Relaxed structures from a DFT study of an N dangling bond (backed by two Si) near the interface of Si2N2O on Si(001)

They can include metastable forms and reference structures, such as a clean host or a free molecule. Learned potentials proposed many of the starting structures, and made any amorphous part.

A reaction's end (H9N50O25Si161, net moment 1 μB), relaxed in r2SCAN:
245
Lattice="11.5491 0 0 0 11.5491 0 -0.0578 0.2343 28.0609" pbc="T T T"
O 7.358 7.503 0.118
N 11.328 0.222 0.18
N 3.505 3.324 0.374
Si 9.488 3.92 0.715
Si 6.537 11.495 0.667
Si 1.385 0.326 0.889
Si 5.101 3.702 0.921
Si 1.352 7.739 0.926
Si 5.886 7.655 0.853
Si 9.701 0.094 0.983
Si 10.468 7.809 1.016
Si 2.079 4.015 1.14
Si 1.899 9.795 2.045
Si 5.823 1.82 2.127
Si 9.617 5.869 2.097
Si 5.96 9.657 2.112
Si 5.583 5.725 2.183
Si 9.531 2.068 2.254
Si 9.76 9.679 2.273
Si 1.682 2.081 2.421
Si 1.917 5.963 2.389
Si 3.898 9.76 3.385
Si 3.815 1.916 3.494
Si 7.637 5.82 3.453
Si 7.635 1.995 3.602
Si 11.467 5.772 3.615
Si 7.783 9.627 3.579
Si 0.1 9.748 3.628
Si 11.366 2.039 3.746
Si 3.832 5.928 3.697
Si 3.835 0.046 4.899
Si 3.837 3.883 4.883
Si 7.673 3.946 4.911
Si 7.686 7.708 4.923
Si 11.537 7.765 4.932
Si 3.868 7.898 4.926
Si 7.703 11.587 4.926
Si 11.519 0.077 5.026
Si 11.478 3.944 5.064
Si 1.933 0.078 6.308
Si 5.762 0.067 6.27
Si 1.932 3.897 6.284
Si 5.748 3.938 6.263
Si 1.928 7.789 6.284
Si 5.772 7.808 6.308
Si 9.606 7.755 6.308
Si 9.584 11.6 6.347
Si 9.543 3.937 6.35
Si 5.766 2.013 7.627
Si 1.943 5.833 7.626
Si 5.741 5.847 7.649
Si 1.928 2.001 7.668
Si 9.585 1.999 7.682
Si 9.593 5.846 7.702
Si 1.906 9.703 7.668
Si 5.769 9.728 7.676
Si 9.583 9.681 7.697
Si -0.014 2.008 9.01
Si 3.854 2.029 9.01
Si 7.662 2.012 9.031
Si 0.016 5.806 8.995
Si 3.83 5.823 9.026
Si 7.656 5.838 9.04
Si -0.013 9.698 9.032
Si 3.837 9.722 9.032
Si 7.665 9.727 9.067
Si 0.012 7.731 10.333
Si 3.834 7.762 10.344
Si -0.01 0.1 10.376
Si 3.844 0.131 10.38
Si 7.668 0.123 10.423
Si 0.002 3.907 10.411
Si 3.825 3.911 10.431
Si 7.669 3.909 10.428
Si 7.655 7.771 10.371
Si 9.624 0.114 11.743
Si 1.921 0.174 11.736
Si 5.731 7.731 11.722
Si 9.624 7.736 11.652
Si 1.925 7.768 11.705
Si 5.736 0.136 11.788
Si 1.901 3.908 11.828
Si 5.742 3.89 11.808
Si 9.622 3.902 11.778
Si 5.706 9.684 13.001
Si 9.636 9.664 12.963
Si 1.915 9.751 12.964
Si 5.758 5.824 13.13
Si 1.931 5.882 13.126
Si 9.585 5.868 13.074
Si 9.666 1.991 13.193
Si 1.898 2.007 13.274
Si 5.729 2.018 13.269
Si 7.68 9.548 14.225
Si 0.014 9.839 14.298
Si 11.505 6.003 14.406
Si 3.779 9.709 14.354
Si 7.743 1.949 14.544
Si 3.859 5.815 14.524
Si 7.689 5.784 14.487
Si 3.796 1.998 14.725
Si -0.021 2.053 14.71
Si 7.665 11.378 15.605
Si 3.786 7.817 15.735
Si -0.013 8.009 15.683
Si 7.604 7.756 15.752
Si 7.83 3.897 15.921
Si 0.013 4.204 15.867
Si 3.808 11.453 15.924
Si 11.451 11.509 15.957
Si 3.816 4.018 16.097
Si 9.566 8.233 16.924
Si 5.855 10.704 16.917
Si 1.865 7.882 17.107
Si 5.656 8.187 17.087
Si 5.902 3.683 17.244
Si 9.374 11.132 17.185
Si 9.748 4.432 17.34
Si 1.84 11.12 17.29
Si 1.813 4.662 17.352
O 9.295 1.023 18.006
N 1.702 6.322 18.044
N 1.916 9.459 17.998
N 9.108 9.602 18.057
N 6.096 2.208 18.266
H 10.102 3.358 18.29
O 5.32 7.274 18.444
O 1.516 3.514 18.499
Si 9.78 6.595 18.485
N 1.949 0.674 18.626
N 6.319 4.713 18.626
Si 6.165 0.511 18.749
N 8.266 7.169 19.095
Si 1.748 2.221 19.445
Si 5.506 5.986 19.448
Si 8.862 1.471 19.499
Si 6.662 3.282 19.509
Si 8.3 8.863 19.497
N 4.867 11.216 19.604
Si 3.333 0.352 19.748
Si 1.129 6.573 19.709
N 11.032 7.06 19.651
Si 1.671 9.468 19.714
N 7.512 0.492 19.881
H 7.907 6.687 19.916
O 6.814 9.399 19.924
N 3.391 2.063 19.99
N 8.261 3.034 19.966
N 4.119 5.142 20.019
O 0.088 9.667 20.035
O 10.145 1.18 20.442
N 2.117 7.923 20.362
N 2.537 10.634 20.63
Si 4.14 3.412 20.714
Si 10.855 8.417 20.734
O 5.739 3.144 20.845
N 1.347 5.324 20.794
O 6.285 6.486 20.843
Si 5.522 10.026 20.782
N 0.817 2.504 20.942
N 9.237 8.804 20.947
Si 3.008 5.486 21.264
N 4.733 8.596 21.456
Si 7.486 0.35 21.608
Si 10.855 2.078 21.598
Si 8.443 3.279 21.692
O 10.056 3.51 21.784
Si 1.347 3.911 21.8
Si 3.083 8.149 21.848
N 3.06 3.896 21.899
N 6.024 11.162 21.99
H 7.708 4.46 22.124
Si 5.92 7.458 22.132
O -0.022 8.19 22.195
Si 2.444 10.797 22.314
N 8.719 10.991 22.341
N 8.052 1.785 22.49
N 3.057 6.594 22.539
Si 8.684 9.307 22.49
O 3.634 0.196 22.726
N 7.175 8.497 22.736
O 1.08 11.466 22.814
N 2.577 9.271 23.028
N 10.754 1.44 23.22
Si 5.156 0.343 23.294
N 5.119 2.105 23.282
Si 9.145 0.725 23.413
H 6.006 2.57 23.444
N 0.803 4.262 23.437
N 5.393 6.367 23.479
H 6.72 8.941 23.54
Si 11.085 8.066 23.755
Si 0.818 1.104 23.891
O 7.944 6.059 23.892
N 10.52 6.488 23.935
N 9.737 9.131 23.917
N 2.194 2.146 23.969
Si 3.779 5.993 24.015
Si 3.879 2.615 24.299
Si 11.309 5.093 24.416
N 3.485 4.341 24.476
Si 6.524 5.925 24.633
H 5.274 8.638 24.589
Si 1.889 3.695 24.689
Si 2.124 9.389 24.68
H 5.329 9.381 24.713
Si 9.21 5.942 24.844
N 5.481 11.354 24.805
N 0.842 8.207 24.871
H 1.628 10.706 24.89
N 8.555 11.574 24.914
N 9.871 4.348 25.028
O 6.549 4.413 25.216
Si 9.206 10.03 25.287
N 3.216 6.859 25.407
O 0.548 0.746 25.458
N 0.694 5.509 25.856
Si 1.509 6.979 25.877
O 6.45 6.999 25.858
O 3.23 9.4 25.907
Si 5.407 0.891 26.027
N 4.142 2.072 25.965
O 8.085 9.171 26.11
N 6.856 1.935 26.196
O 8.95 6.693 26.264
O 10.414 10.482 26.303
Si 8.245 0.974 26.37
N 9.782 1.74 26.368
N 1.636 3.228 26.357
Si 10.968 0.477 26.545
Si 9.755 3.433 26.457
Si 6.866 3.593 26.606
Si 7.704 7.69 26.613
Si 3.507 8.001 26.68
Si 2.962 2.419 27.133
Si 0.799 4.414 27.257
N 8.364 3.897 27.375
N 1.968 7.597 27.434
O 5.41 11.69 27.509
O 5.788 4.242 27.591
N 10.786 3.997 27.706
O 4.697 8.067 27.742
H 10.013 8.193 27.667
O 2.415 1.011 27.806
N 8.143 0.266 28.022

A reaction's end (H9N50O25Si161, net moment 1 μB), relaxed in r2SCAN:
245
Lattice="11.5491 0 0 0 11.5491 0 -0.0578 0.2343 28.0609" pbc="T T T"
O 7.357 7.481 0.111
N 11.333 0.228 0.182
N 3.507 3.332 0.375
Si 9.499 3.917 0.734
Si 6.544 11.486 0.689
Si 1.388 0.329 0.906
Si 5.106 3.703 0.936
Si 5.893 7.636 0.874
Si 1.362 7.759 0.926
Si 9.707 0.098 0.999
Si 10.477 7.809 1.008
Si 2.08 4.022 1.155
Si 1.903 9.803 2.05
Si 5.823 1.813 2.117
Si 9.624 5.873 2.096
Si 5.968 9.646 2.112
Si 5.587 5.715 2.196
Si 9.533 2.065 2.261
Si 9.762 9.676 2.268
Si 1.677 2.084 2.424
Si 1.924 5.977 2.384
Si 3.903 9.757 3.39
Si 3.814 1.918 3.496
Si 7.645 5.817 3.459
Si 7.632 1.992 3.603
Si 11.475 5.776 3.615
Si 7.791 9.62 3.584
Si 0.1 9.748 3.63
Si 3.831 5.931 3.704
Si 11.366 2.043 3.754
Si 3.835 0.047 4.896
Si 3.839 3.882 4.88
Si 7.676 3.94 4.908
Si 7.687 7.706 4.926
Si -0.01 7.766 4.932
Si 3.872 7.898 4.928
Si 7.704 11.584 4.923
Si 11.518 0.076 5.024
Si 11.48 3.947 5.063
Si 1.933 0.074 6.307
Si 5.763 0.063 6.268
Si 1.934 3.897 6.282
Si 5.748 3.939 6.262
Si 9.546 3.937 6.35
Si 1.93 7.787 6.285
Si 5.774 7.804 6.313
Si 9.609 7.751 6.311
Si 9.584 11.597 6.347
Si 5.768 2.011 7.621
Si 1.946 5.829 7.624
Si 5.742 5.843 7.65
Si 1.929 1.999 7.663
Si 9.586 1.997 7.678
Si 9.593 5.842 7.703
Si 1.906 9.701 7.668
Si 5.769 9.727 7.676
Si 9.582 9.678 7.697
Si -0.013 2.003 9.007
Si 3.854 2.026 9.006
Si 7.663 2.008 9.027
Si 0.018 5.803 8.994
Si 3.83 5.82 9.027
Si 7.656 5.836 9.041
Si -0.013 9.693 9.032
Si 3.836 9.717 9.033
Si 7.664 9.723 9.068
Si 0.013 7.724 10.334
Si 3.833 7.757 10.345
Si -0.01 0.096 10.375
Si 3.845 0.129 10.379
Si 7.667 0.121 10.421
Si 0.003 3.901 10.41
Si 3.826 3.907 10.429
Si 7.669 3.904 10.426
Si 7.651 7.766 10.372
Si 9.622 7.731 11.649
Si 9.622 0.109 11.74
Si 1.92 0.168 11.735
Si 5.728 7.728 11.722
Si 1.925 7.762 11.707
Si 5.735 0.131 11.786
Si 1.902 3.901 11.828
Si 5.742 3.884 11.805
Si 9.621 3.896 11.776
Si 1.914 9.746 12.966
Si 5.704 9.679 13
Si 9.634 9.658 12.96
Si 5.756 5.817 13.13
Si 1.93 5.875 13.127
Si 9.584 5.862 13.071
Si 9.666 1.984 13.191
Si 1.898 2 13.274
Si 5.729 2.014 13.269
Si 7.677 9.545 14.218
Si 0.009 9.829 14.292
Si 11.502 5.995 14.402
Si 3.781 9.703 14.351
Si 7.743 1.942 14.541
Si 3.86 5.804 14.523
Si 7.687 5.779 14.483
Si -0.023 2.043 14.705
Si 3.797 1.99 14.721
Si 7.669 11.371 15.605
Si 3.786 7.808 15.731
Si 7.609 7.752 15.745
Si -0.01 8.001 15.68
Si 7.831 3.891 15.918
Si 0.01 4.194 15.863
Si 3.806 11.447 15.923
Si 11.449 11.498 15.954
Si 3.815 4.007 16.099
Si 9.567 8.224 16.919
Si 5.856 10.696 16.907
Si 1.865 7.871 17.095
Si 5.659 8.18 17.073
Si 5.904 3.674 17.237
Si 9.375 11.124 17.178
Si 9.747 4.422 17.337
Si 1.808 4.649 17.341
Si 1.837 11.111 17.271
O 9.296 1.013 18.013
N 1.699 6.309 18.043
N 1.919 9.451 17.994
N 9.111 9.594 18.062
N 6.093 2.198 18.274
H 10.09 3.353 18.299
O 5.325 7.272 18.442
O 1.501 3.51 18.505
Si 9.778 6.586 18.477
N 1.94 0.664 18.618
N 6.315 4.699 18.634
Si 6.165 0.5 18.736
N 8.269 7.159 19.105
Si 1.735 2.21 19.433
Si 5.507 5.981 19.434
Si 8.859 1.464 19.497
Si 6.65 3.269 19.516
Si 8.308 8.855 19.488
N 4.867 11.218 19.615
Si 3.326 0.348 19.724
Si 1.125 6.56 19.696
N 11.031 7.052 19.656
Si 1.669 9.46 19.698
N 7.508 0.482 19.886
H 7.922 6.679 19.931
O 6.823 9.389 19.943
N 3.38 2.056 19.979
N 8.25 3.022 19.978
N 4.113 5.141 20.01
O 0.092 9.664 20.041
N 2.115 7.915 20.355
O 10.132 1.173 20.457
N 2.534 10.632 20.622
Si 4.126 3.417 20.678
Si 10.858 8.409 20.731
N 1.346 5.317 20.797
O 6.277 6.476 20.839
Si 5.519 10.014 20.76
N 0.815 2.492 20.95
O 5.719 3.125 20.856
N 9.242 8.803 20.948
Si 3.006 5.478 21.259
N 4.733 8.591 21.443
Si 7.499 0.341 21.603
Si 10.852 2.073 21.604
Si 8.437 3.272 21.695
O 10.05 3.502 21.798
Si 1.348 3.904 21.798
Si 3.08 8.136 21.826
N 3.065 3.882 21.893
N 6.032 11.138 22.001
H 7.697 4.446 22.135
Si 5.918 7.451 22.118
O -0.018 8.197 22.199
Si 2.424 10.784 22.296
N 8.719 10.984 22.352
N 8.04 1.777 22.5
N 3.059 6.587 22.534
Si 8.696 9.3 22.489
N 7.191 8.465 22.746
O 3.616 11.729 22.747
O 1.076 11.442 22.842
N 2.583 9.263 23.008
Si 5.14 0.333 23.232
N 10.753 1.431 23.229
Si 9.139 0.724 23.423
N 5.164 2.047 23.39
H 6.045 2.542 23.441
N 0.807 4.258 23.444
N 5.391 6.367 23.469
H 6.807 8.794 23.635
Si 11.097 8.074 23.758
Si 0.814 1.094 23.902
O 7.95 6.054 23.879
N 10.532 6.496 23.945
N 9.738 9.13 23.927
N 2.2 2.133 23.977
Si 3.779 5.98 24.007
H 4.975 8.773 24.174
Si 3.872 2.614 24.315
Si 11.317 5.098 24.426
N 3.493 4.325 24.465
Si 6.53 5.954 24.624
Si 1.887 3.688 24.692
Si 2.169 9.371 24.664
Si 9.213 5.943 24.837
N 5.428 11.377 24.828
N 0.867 8.216 24.866
H 1.735 10.704 24.94
N 8.524 11.573 24.92
N 9.875 4.352 25.029
H 5.353 10.411 25.116
O 6.551 4.454 25.236
Si 9.207 10.039 25.292
N 3.216 6.816 25.414
O 0.563 0.725 25.465
O 6.44 7.093 25.793
O 3.39 9.339 25.804
N 0.69 5.52 25.87
Si 1.514 6.982 25.884
N 4.129 2.078 25.984
Si 5.419 0.979 26.092
O 8.072 9.191 26.112
N 6.864 1.957 26.172
N 9.793 1.743 26.346
O 8.927 6.691 26.253
O 10.413 10.492 26.297
Si 8.259 0.983 26.387
N 1.633 3.234 26.357
Si 9.763 3.438 26.461
Si 10.978 0.481 26.558
Si 6.878 3.624 26.618
Si 7.702 7.703 26.614
Si 3.537 7.962 26.674
Si 2.945 2.431 27.162
Si 0.802 4.421 27.272
N 8.372 3.893 27.381
N 1.984 7.648 27.413
O 5.45 11.653 27.475
O 5.784 4.245 27.593
N 10.79 3.995 27.709
O 4.716 8.042 27.741
H 10.019 8.19 27.657
O 2.416 1.008 27.805
N 8.145 0.283 28.02

A reaction's end (H9N50O25Si161, net moment 1 μB), relaxed in HSE06:
245
Lattice="11.5491 0 0 0 11.5491 0 -0.0578 0.2343 28.0609" pbc="T T T"
O 7.344 7.515 0.111
N 11.331 0.219 0.176
N 3.512 3.314 0.382
Si 9.503 3.92 0.725
Si 6.547 11.508 0.667
Si 5.876 7.658 0.849
Si 1.385 0.325 0.887
Si 5.101 3.695 0.94
Si 1.35 7.733 0.926
Si 9.708 0.099 0.977
Si 10.468 7.807 1.036
Si 2.088 4.009 1.141
Si 1.894 9.792 2.046
Si 5.829 1.817 2.146
Si 9.62 5.866 2.113
Si 5.959 9.664 2.108
Si 5.583 5.728 2.19
Si 9.539 2.067 2.259
Si 9.761 9.686 2.278
Si 1.686 2.078 2.421
Si 1.92 5.96 2.39
Si 3.897 9.763 3.383
Si 3.817 1.914 3.5
Si 7.636 5.82 3.46
Si 7.643 1.996 3.611
Si 11.473 5.771 3.621
Si 7.781 9.628 3.579
Si 0.1 9.749 3.631
Si 3.832 5.931 3.702
Si 11.372 2.039 3.751
Si 3.834 0.045 4.903
Si 3.838 3.883 4.885
Si 7.675 3.947 4.918
Si 7.686 7.711 4.925
Si 11.537 7.765 4.933
Si 3.867 7.903 4.927
Si 7.705 11.585 4.93
Si 11.522 0.077 5.03
Si 11.482 3.944 5.07
Si 1.934 0.078 6.313
Si 5.763 0.067 6.271
Si 1.936 3.897 6.287
Si 5.748 3.937 6.266
Si 1.928 7.791 6.285
Si 5.772 7.809 6.309
Si 9.607 7.756 6.309
Si 9.586 11.6 6.349
Si 9.546 3.938 6.355
Si 5.765 2.012 7.629
Si 1.944 5.834 7.627
Si 5.741 5.848 7.649
Si 1.929 2.001 7.671
Si 9.586 1.998 7.684
Si 9.593 5.849 7.704
Si 1.906 9.703 7.671
Si 5.769 9.729 7.678
Si 9.584 9.681 7.699
Si -0.014 2.008 9.011
Si 3.854 2.03 9.012
Si 7.662 2.012 9.031
Si 0.016 5.806 8.995
Si 3.83 5.824 9.027
Si 7.655 5.838 9.041
Si -0.013 9.699 9.033
Si 3.836 9.724 9.032
Si 7.665 9.728 9.067
Si 0.012 7.731 10.332
Si 3.833 7.764 10.342
Si -0.011 0.1 10.376
Si 3.843 0.131 10.381
Si 7.667 0.123 10.423
Si 0.001 3.907 10.411
Si 3.822 3.912 10.431
Si 7.668 3.91 10.429
Si 7.654 7.773 10.37
Si 9.623 7.736 11.65
Si 9.622 0.114 11.743
Si 1.919 0.174 11.736
Si 5.729 7.734 11.72
Si 1.924 7.767 11.704
Si 5.734 0.138 11.788
Si 1.9 3.908 11.829
Si 5.739 3.891 11.807
Si 9.62 3.902 11.778
Si 5.703 9.686 13
Si 9.636 9.663 12.961
Si 1.914 9.751 12.962
Si 5.754 5.829 13.125
Si 1.929 5.882 13.125
Si 9.583 5.869 13.072
Si 9.665 1.991 13.192
Si 1.895 2.006 13.273
Si 5.725 2.019 13.267
Si 7.679 9.551 14.22
Si 0.014 9.839 14.297
Si 11.504 6.005 14.406
Si 3.777 9.708 14.354
Si 7.74 1.951 14.54
Si 3.857 5.816 14.521
Si 7.684 5.789 14.48
Si 3.793 1.995 14.723
Si -0.024 2.051 14.709
Si 7.661 11.378 15.601
Si 3.78 7.817 15.735
Si 7.601 7.761 15.746
Si -0.016 8.012 15.683
Si 7.821 3.904 15.912
Si 0.008 4.204 15.864
Si 3.805 11.448 15.924
Si 11.45 11.505 15.959
Si 3.812 4.016 16.09
Si 9.559 8.241 16.922
Si 5.853 10.699 16.915
Si 1.859 7.88 17.111
Si 5.655 8.182 17.081
Si 5.898 3.676 17.243
Si 9.37 11.132 17.181
Si 9.735 4.444 17.325
Si 1.81 4.659 17.35
Si 1.84 11.114 17.297
O 9.292 1.015 18.009
N 1.698 6.318 18.041
N 1.913 9.455 18.001
N 9.107 9.605 18.05
N 6.094 2.203 18.261
H 10.066 3.367 18.276
O 5.326 7.258 18.429
O 1.522 3.501 18.487
Si 9.779 6.604 18.478
N 1.955 0.667 18.631
N 6.313 4.701 18.624
Si 6.162 0.508 18.748
N 8.268 7.177 19.088
Si 1.752 2.218 19.447
Si 5.504 5.978 19.442
Si 8.857 1.466 19.499
Si 6.657 3.272 19.507
Si 8.303 8.87 19.49
N 11.032 7.057 19.645
N 4.867 11.214 19.601
Si 1.128 6.57 19.706
Si 1.675 9.463 19.718
Si 3.334 0.348 19.75
N 7.505 0.494 19.881
H 7.896 6.697 19.902
O 6.818 9.408 19.919
N 3.389 2.058 19.995
N 8.259 3.03 19.959
N 4.119 5.133 20.016
O 0.096 9.659 20.044
O 10.141 1.18 20.439
N 2.118 7.916 20.359
N 2.547 10.625 20.635
Si 4.139 3.411 20.711
Si 10.855 8.41 20.73
O 5.737 3.139 20.841
N 1.351 5.321 20.791
O 6.277 6.484 20.835
Si 5.527 10.03 20.782
N 0.815 2.506 20.937
N 9.24 8.81 20.939
Si 3.008 5.485 21.258
N 4.736 8.599 21.451
Si 7.485 0.35 21.607
Si 10.853 2.077 21.593
Si 8.443 3.271 21.683
O 10.054 3.505 21.777
Si 1.349 3.908 21.801
Si 3.087 8.15 21.84
N 3.06 3.897 21.896
N 6.021 11.166 21.991
H 7.709 4.451 22.118
Si 5.917 7.456 22.125
O -0.037 8.168 22.194
Si 2.449 10.791 22.32
N 8.713 10.989 22.342
N 8.057 1.78 22.484
N 3.073 6.594 22.528
Si 8.684 9.306 22.483
N 7.174 8.494 22.724
O 1.092 11.473 22.815
O 3.638 11.729 22.75
N 2.569 9.261 23.023
N 10.757 1.436 23.21
Si 5.161 0.346 23.301
N 5.111 2.106 23.282
Si 9.149 0.725 23.406
H 5.995 2.573 23.44
N 0.798 4.263 23.435
N 5.395 6.372 23.481
H 6.715 8.939 23.523
Si 11.078 8.06 23.754
Si 0.819 1.109 23.885
O 7.945 6.051 23.899
N 9.736 9.133 23.911
N 2.187 2.158 23.969
Si 3.78 5.994 24.009
N 10.515 6.486 23.954
Si 3.869 2.616 24.297
Si 11.306 5.09 24.419
N 3.482 4.344 24.471
Si 6.525 5.941 24.64
H 5.273 8.666 24.563
Si 1.886 3.708 24.694
Si 2.117 9.373 24.674
H 5.334 9.409 24.695
N 5.505 11.37 24.81
Si 9.205 5.938 24.858
N 0.837 8.193 24.865
H 1.607 10.687 24.883
N 8.571 11.585 24.915
N 9.874 4.35 25.043
O 6.55 4.442 25.252
Si 9.213 10.038 25.282
O 0.548 0.741 25.449
N 3.212 6.86 25.401
N 0.714 5.488 25.846
O 6.45 7.035 25.843
Si 1.51 6.97 25.87
O 3.222 9.392 25.901
Si 5.422 0.91 26.025
N 4.145 2.077 25.962
O 8.104 9.178 26.113
N 6.87 1.95 26.197
O 8.936 6.692 26.273
O 10.418 10.486 26.299
Si 8.255 0.983 26.371
N 9.792 1.744 26.375
N 1.645 3.223 26.359
Si 10.971 0.477 26.54
Si 9.764 3.436 26.47
Si 6.879 3.603 26.623
Si 7.703 7.704 26.611
Si 3.497 7.997 26.677
Si 2.967 2.416 27.135
Si 0.81 4.406 27.257
N 8.379 3.897 27.392
N 1.958 7.59 27.429
O 5.423 11.718 27.512
O 5.809 4.231 27.625
N 10.797 4.002 27.715
O 4.678 8.055 27.749
H 10.006 8.178 27.689
O 2.417 1.012 27.81
N 8.15 0.277 28.023

A reaction's end (H9N50O25Si161, net moment 1 μB), relaxed in HSE06:
245
Lattice="11.5491 0 0 0 11.5491 0 -0.0578 0.2343 28.0609" pbc="T T T"
O 7.343 7.492 0.102
N 11.336 0.225 0.178
N 3.514 3.323 0.386
Si 9.514 3.917 0.744
Si 6.553 11.5 0.69
Si 1.388 0.326 0.906
Si 5.883 7.64 0.868
Si 1.358 7.751 0.925
Si 9.713 0.102 0.993
Si 5.107 3.696 0.956
Si 10.475 7.806 1.027
Si 2.089 4.015 1.158
Si 5.828 1.812 2.137
Si 9.627 5.869 2.112
Si 5.966 9.652 2.107
Si 1.897 9.799 2.051
Si 5.586 5.719 2.202
Si 9.542 2.063 2.266
Si 9.763 9.683 2.272
Si 1.681 2.079 2.426
Si 1.925 5.973 2.386
Si 3.901 9.759 3.388
Si 3.815 1.915 3.502
Si 7.644 5.817 3.465
Si 7.641 1.993 3.612
Si 11.479 5.774 3.621
Si 7.788 9.621 3.583
Si 0.099 9.747 3.633
Si 3.83 5.933 3.709
Si 11.371 2.042 3.76
Si 3.833 0.044 4.9
Si 3.84 3.882 4.881
Si 7.678 3.942 4.915
Si 7.687 7.708 4.928
Si -0.01 7.766 4.934
Si 3.87 7.902 4.929
Si 7.706 11.583 4.926
Si 11.52 0.075 5.028
Si 11.483 3.946 5.069
Si 1.933 0.073 6.311
Si 5.763 0.063 6.269
Si 1.937 3.896 6.286
Si 5.748 3.938 6.264
Si 1.93 7.789 6.287
Si 5.773 7.806 6.314
Si 9.609 7.752 6.312
Si 9.585 11.596 6.349
Si 9.548 3.939 6.354
Si 5.767 2.011 7.623
Si 1.946 5.83 7.625
Si 1.929 1.999 7.666
Si 9.586 1.997 7.68
Si 5.741 5.844 7.65
Si 9.593 5.844 7.705
Si 1.905 9.701 7.671
Si 5.768 9.727 7.678
Si 9.582 9.678 7.699
Si -0.013 2.003 9.009
Si 3.854 2.026 9.008
Si 7.662 2.008 9.028
Si 0.018 5.803 8.995
Si 3.829 5.821 9.027
Si 7.655 5.836 9.042
Si -0.014 9.694 9.034
Si 3.835 9.719 9.033
Si 7.664 9.724 9.068
Si 0.012 7.725 10.334
Si 3.831 7.758 10.344
Si -0.012 0.097 10.376
Si 3.843 0.13 10.379
Si 7.666 0.121 10.422
Si 0.001 3.902 10.41
Si 3.823 3.908 10.43
Si 7.668 3.905 10.426
Si 7.65 7.767 10.372
Si 9.621 7.731 11.648
Si 9.621 0.109 11.74
Si 1.919 0.168 11.734
Si 5.726 7.731 11.72
Si 1.924 7.761 11.706
Si 5.733 0.132 11.786
Si 1.9 3.901 11.828
Si 5.74 3.885 11.804
Si 9.619 3.896 11.776
Si 1.913 9.745 12.964
Si 5.701 9.681 13
Si 9.634 9.658 12.959
Si 5.752 5.822 13.125
Si 1.928 5.875 13.127
Si 9.582 5.863 13.07
Si 9.664 1.984 13.19
Si 1.895 1.998 13.273
Si 5.726 2.014 13.267
Si 7.676 9.548 14.214
Si 0.009 9.83 14.291
Si 11.5 5.997 14.402
Si 3.779 9.701 14.351
Si 7.74 1.945 14.537
Si 3.857 5.805 14.519
Si 7.682 5.784 14.476
Si -0.026 2.042 14.704
Si 3.794 1.987 14.719
Si 7.665 11.372 15.602
Si 3.78 7.808 15.731
Si 7.606 7.757 15.74
Si -0.014 8.003 15.68
Si 7.822 3.898 15.909
Si 0.006 4.194 15.861
Si 3.802 11.442 15.922
Si 11.447 11.494 15.955
Si 3.812 4.005 16.092
Si 9.56 8.232 16.918
Si 5.853 10.69 16.905
Si 1.86 7.869 17.098
Si 5.659 8.176 17.067
Si 5.901 3.667 17.237
Si 9.372 11.125 17.174
Si 9.735 4.434 17.323
Si 1.805 4.645 17.338
Si 1.837 11.104 17.277
O 9.295 1.006 18.017
N 1.696 6.305 18.04
N 1.917 9.447 17.997
N 9.11 9.598 18.055
N 6.092 2.193 18.27
H 10.055 3.363 18.287
O 5.332 7.257 18.428
O 1.507 3.498 18.493
Si 9.777 6.595 18.471
N 1.947 0.657 18.624
N 6.31 4.687 18.632
Si 6.164 0.497 18.736
N 8.271 7.168 19.1
Si 1.739 2.207 19.434
Si 5.506 5.973 19.427
Si 8.855 1.46 19.498
Si 6.647 3.259 19.514
Si 8.312 8.862 19.482
N 11.032 7.049 19.649
N 4.869 11.216 19.614
Si 3.328 0.344 19.727
Si 1.125 6.557 19.693
Si 1.674 9.455 19.702
N 7.502 0.483 19.887
H 7.911 6.689 19.918
O 6.828 9.398 19.941
N 3.379 2.052 19.983
N 8.248 3.017 19.973
N 4.114 5.133 20.006
O 0.101 9.656 20.049
N 2.118 7.908 20.353
O 10.128 1.174 20.456
N 2.546 10.623 20.628
Si 4.126 3.417 20.674
Si 10.86 8.403 20.727
N 1.351 5.314 20.794
O 6.27 6.475 20.831
Si 5.524 10.019 20.761
N 0.813 2.494 20.944
O 5.716 3.12 20.851
N 9.246 8.811 20.94
Si 3.007 5.477 21.252
N 4.738 8.595 21.441
Si 7.499 0.342 21.603
Si 10.851 2.072 21.599
Si 8.438 3.264 21.687
O 10.047 3.497 21.792
Si 1.351 3.9 21.798
Si 3.085 8.137 21.819
N 3.068 3.884 21.89
N 6.031 11.143 22.003
H 7.698 4.436 22.13
Si 5.916 7.449 22.11
O -0.032 8.177 22.197
Si 2.43 10.78 22.302
N 8.714 10.982 22.354
N 8.045 1.772 22.496
N 3.076 6.588 22.523
Si 8.696 9.298 22.482
N 7.194 8.459 22.735
O 1.089 11.453 22.84
O 3.621 11.715 22.769
N 2.578 9.254 23.005
Si 5.144 0.335 23.241
N 10.756 1.428 23.22
Si 9.144 0.723 23.416
N 5.161 2.047 23.398
H 6.037 2.547 23.434
N 0.804 4.257 23.44
N 5.395 6.371 23.469
H 6.815 8.78 23.626
Si 11.089 8.067 23.756
Si 0.817 1.102 23.898
O 7.952 6.046 23.884
N 9.737 9.132 23.92
N 2.196 2.147 23.979
Si 3.783 5.983 24
N 10.527 6.494 23.962
H 4.968 8.805 24.144
Si 3.864 2.618 24.316
Si 11.313 5.092 24.425
N 3.49 4.331 24.463
Si 6.533 5.969 24.629
Si 1.884 3.705 24.7
Si 2.158 9.356 24.66
Si 9.209 5.938 24.849
N 5.443 11.387 24.837
N 0.862 8.2 24.86
H 1.702 10.684 24.928
N 8.538 11.584 24.92
N 9.878 4.354 25.042
H 5.34 10.429 25.136
O 6.554 4.485 25.272
Si 9.214 10.047 25.286
N 3.215 6.824 25.404
O 0.563 0.724 25.457
O 6.443 7.128 25.774
O 3.372 9.339 25.806
N 0.717 5.493 25.853
Si 1.517 6.971 25.874
N 4.133 2.086 25.984
Si 5.432 0.999 26.089
O 8.091 9.198 26.114
N 6.878 1.972 26.17
O 8.914 6.69 26.258
O 10.419 10.497 26.29
Si 8.268 0.991 26.388
N 9.803 1.748 26.351
N 1.643 3.227 26.362
Si 9.771 3.44 26.473
Si 10.982 0.482 26.554
Si 6.891 3.633 26.634
Si 7.702 7.717 26.61
Si 3.525 7.963 26.673
Si 2.951 2.428 27.167
Si 0.814 4.412 27.272
N 8.386 3.892 27.396
N 1.974 7.636 27.408
O 5.461 11.683 27.479
O 5.803 4.229 27.625
N 10.8 4.001 27.714
O 4.699 8.033 27.743
H 10.01 8.174 27.678
O 2.418 1.008 27.812
N 8.151 0.294 28.021
